Computed values

cubic indium monophosphide (space group F-43m), Mg_i defect, charge +2, no free-carrier scattering
functional: r²SCAN + T-matrix and Boltzmann transport
remark: this method missed its lab check on dopants that give free carriers; the defect's scattering is probably a little low
threshold defect concentration (lowering the lattice thermal conductivity at 300 K by 10%): 6e+18 cm⁻³
threshold defect concentration (lowering the lattice thermal conductivity at 300 K by 50%): 8.6e+19 cm⁻³

zinc-blende AlAs (space group F-43m), Se on As's site, charge +1, no free-carrier scattering
functional: r²SCAN + T-matrix and Boltzmann transport
remark: this method missed its lab check on dopants that give free carriers; the defect's scattering is probably a little low; the change in the bonds probably reaches beyond the atoms calculated
threshold defect concentration (lowering the lattice thermal conductivity at 300 K by 10%): 7.4e+19 cm⁻³

zinc-blende carborundum, Se_C defect, charge +2, no free-carrier scattering
functional: r²SCAN + T-matrix and Boltzmann transport
remark: this method missed its lab check on dopants that give free carriers; the defect's scattering is probably a little low; may not be converged in the phonon mesh
threshold defect concentration (lowering the lattice thermal conductivity at 300 K by 10%): 2.6e+18 cm⁻³
threshold defect concentration (lowering the lattice thermal conductivity at 300 K by 50%): 6.2e+19 cm⁻³

IGZO (space group R3m), vanadium incorporated on the gallium sublattice, ordered model, charge +2, no free-carrier scattering, averaged over directions
functional: PBEsol (partly with r²SCAN force constants) + T-matrix and Boltzmann transport
remark: the same calculation in r2SCAN missed its lab check on dopants that give free carriers; the defect's scattering is probably a little low; the real, disordered material conducts heat much less well
threshold defect concentration (lowering the lattice thermal conductivity at 300 K by 10%): 1.2e+20 cm⁻³

β-Si3N4 (space group P63/m), P on N's site, 6h N site, charge +1, 1 unpaired electron, no free-carrier scattering, averaged over directions
functional: PBEsol (partly with r²SCAN force constants) + T-matrix and Boltzmann transport
remark: the same calculation in r2SCAN missed its lab check on dopants that give free carriers; the defect's scattering is probably a little low; leaves out scattering by the defect's spin or reorientation; this method makes the pure crystal's conductivity far too high; a defect's relative effect may be much too large; rough, as an atom is too loosely held to be harmonic
threshold defect concentration (lowering the lattice thermal conductivity at 300 K by 10%): 4.2e+18 cm⁻³
threshold defect concentration (lowering the lattice thermal conductivity at 300 K by 50%): 5.4e+19 cm⁻³

zinc-blende GaAs (space group F-43m), H on As's site, charge -2, H relaxed off the site, like an interstitial beside a vacancy, no free-carrier scattering
functional: PBEsol (partly with r²SCAN force constants) + T-matrix and Boltzmann transport
remark: the same calculation in r2SCAN missed its lab check on dopants that give free carriers; the defect's scattering is probably a little low; may not be converged in the phonon mesh; from a small supercell, whose images affect the defect strongly; rough, as an atom is too loosely held to be harmonic; rough, as it relaxed to another structure than r2SCAN's; that move may be an artifact of one k-point; rough, as its distortion may be an artifact of one k-point
threshold defect concentration (lowering the lattice thermal conductivity at 300 K by 10%): 1.7e+18 cm⁻³
threshold defect concentration (lowering the lattice thermal conductivity at 300 K by 50%): 2.8e+19 cm⁻³

monoclinic hafnium(IV) oxide, Sc_Hf defect, charge -1, no free-carrier scattering, averaged over directions
functional: r²SCAN + T-matrix and Boltzmann transport
remark: this method missed its lab check on dopants that give free carriers; the defect's scattering is probably a little low; the host's anharmonic force constants fit less well than usual
threshold defect concentration (lowering the lattice thermal conductivity at 300 K by 10%): 1.7e+20 cm⁻³

zinc-blende indium monoarsenide, Si_In defect, charge +1, no free-carrier scattering
functional: PBEsol (partly with r²SCAN force constants) + T-matrix and Boltzmann transport
remark: the same calculation in r2SCAN missed its lab check on dopants that give free carriers; the defect's scattering is probably a little low; the host's gap nearly or wholly closes in this functional
threshold defect concentration (lowering the lattice thermal conductivity at 300 K by 10%): 2.1e+19 cm⁻³
threshold defect concentration (lowering the lattice thermal conductivity at 300 K by 50%): 3.8e+20 cm⁻³

boron nitride (space group F-43m), As_B defect, charge +2, no free-carrier scattering
functional: r²SCAN + T-matrix and Boltzmann transport
remark: this method missed its lab check on dopants that give free carriers; the defect's scattering is probably a little low
threshold defect concentration (lowering the lattice thermal conductivity at 300 K by 10%): 3e+18 cm⁻³
threshold defect concentration (lowering the lattice thermal conductivity at 300 K by 50%): 6.2e+19 cm⁻³

bixbyite diindium trioxide (space group Ia-3), Sn_In defect, S6-symmetric In site, charge +1, no free-carrier scattering
functional: r²SCAN + T-matrix and Boltzmann transport
remark: this method missed its lab check on dopants that give free carriers; the defect's scattering is probably a little low
threshold defect concentration (lowering the lattice thermal conductivity at 300 K by 10%): 9e+20 cm⁻³

2H-aluminium nitride, C_Al defect, charge +1, no free-carrier scattering, averaged over directions
functional: HSE06 (partly with r²SCAN force constants) + T-matrix and Boltzmann transport
remark: the same calculation in r2SCAN missed its lab check on dopants that give free carriers; the defect's scattering is probably a little low
threshold defect concentration (lowering the lattice thermal conductivity at 300 K by 10%): 2.1e+19 cm⁻³
threshold defect concentration (lowering the lattice thermal conductivity at 300 K by 50%): 3.5e+20 cm⁻³

zinc-blende GeSi (space group F-43m), Al on Ge's site, ordered model, charge -1, no free-carrier scattering
functional: HSE06 (partly with r²SCAN force constants) + T-matrix and Boltzmann transport
remark: the same calculation in r2SCAN missed its lab check on dopants that give free carriers; the real, disordered material conducts heat much less well
threshold defect concentration (lowering the lattice thermal conductivity at 300 K by 10%): 2e+19 cm⁻³
threshold defect concentration (lowering the lattice thermal conductivity at 300 K by 50%): 2.5e+20 cm⁻³

alpha-aluminum(III) oxide, Na_i defect, charge +1, no free-carrier scattering, averaged over directions
functional: PBEsol (partly with r²SCAN force constants) + T-matrix and Boltzmann transport
remark: the same calculation in r2SCAN missed its lab check on dopants that give free carriers; the defect's scattering is probably a little low
threshold defect concentration (lowering the lattice thermal conductivity at 300 K by 10%): 6.6e+19 cm⁻³

wurtzite GaN (space group P63mc), interstitial Si, charge +4, no free-carrier scattering, averaged over directions
functional: r²SCAN + T-matrix and Boltzmann transport
remark: this method missed its lab check on dopants that give free carriers; the defect's scattering is probably a little low
threshold defect concentration (lowering the lattice thermal conductivity at 300 K by 10%): 2.1e+18 cm⁻³
threshold defect concentration (lowering the lattice thermal conductivity at 300 K by 50%): 3.2e+19 cm⁻³

zinc-blende boron monophosphide (space group F-43m), Sb_P defect, neutral
functional: HSE06 (partly with r²SCAN force constants) + T-matrix and Boltzmann transport
remark: the same calculation in r2SCAN missed its lab check
threshold defect concentration (lowering the lattice thermal conductivity at 300 K by 10%): 1e+18 cm⁻³
threshold defect concentration (lowering the lattice thermal conductivity at 300 K by 50%): 2.8e+19 cm⁻³

cubic diamond (carbon), Pd_C defect, charge +2, no free-carrier scattering
functional: r²SCAN + T-matrix and Boltzmann transport
remark: this method missed its lab check on dopants that give free carriers
threshold defect concentration (lowering the lattice thermal conductivity at 300 K by 10%): 1.6e+18 cm⁻³
threshold defect concentration (lowering the lattice thermal conductivity at 300 K by 50%): 2.2e+19 cm⁻³

zinc-blende gallium monophosphide (space group F-43m), Si_i defect, charge +2, no free-carrier scattering
functional: HSE06 (partly with r²SCAN force constants) + T-matrix and Boltzmann transport
remark: the same calculation in r2SCAN missed its lab check on dopants that give free carriers; the defect's scattering is probably a little low; from a small supercell, whose images affect the defect strongly
threshold defect concentration (lowering the lattice thermal conductivity at 300 K by 10%): 6.9e+18 cm⁻³
threshold defect concentration (lowering the lattice thermal conductivity at 300 K by 50%): 1.1e+20 cm⁻³

AlSb (space group F-43m), Cu on Al's site, charge -2, no free-carrier scattering
functional: r²SCAN + T-matrix and Boltzmann transport
remark: this method missed its lab check on dopants that give free carriers; the defect's scattering is probably a little low
threshold defect concentration (lowering the lattice thermal conductivity at 300 K by 10%): 9.6e+18 cm⁻³
threshold defect concentration (lowering the lattice thermal conductivity at 300 K by 50%): 1.5e+20 cm⁻³

periclase (magnesium monoxide), Nb_Mg defect, charge +3, no free-carrier scattering
functional: PBEsol (partly with r²SCAN force constants) + T-matrix and Boltzmann transport
remark: the same calculation in r2SCAN missed its lab check on dopants that give free carriers; the defect's scattering is probably a little low
threshold defect concentration (lowering the lattice thermal conductivity at 300 K by 10%): 1.8e+19 cm⁻³
threshold defect concentration (lowering the lattice thermal conductivity at 300 K by 50%): 2.6e+20 cm⁻³

cubic BAs (space group F-43m), interstitial Na, charge +1, no free-carrier scattering
functional: r²SCAN + T-matrix and Boltzmann transport
remark: this method missed its lab check on dopants that give free carriers
threshold defect concentration (lowering the lattice thermal conductivity at 300 K by 10%): 4.7e+17 cm⁻³
threshold defect concentration (lowering the lattice thermal conductivity at 300 K by 50%): 5.3e+18 cm⁻³

beta-gallium sesquioxide, Y_Ga defect, octahedral Ga site, neutral, averaged over directions
functional: HSE06 (partly with r²SCAN force constants) + T-matrix and Boltzmann transport
remark: the same calculation in r2SCAN missed its lab check
threshold defect concentration (lowering the lattice thermal conductivity at 300 K by 10%): 6e+19 cm⁻³